Calculations on SrPd4Ga6 in P-6m2 with r2SCAN yield a resistivity–mean free path product along the worst axis of 22.6 ×10⁻¹⁶ Ω m².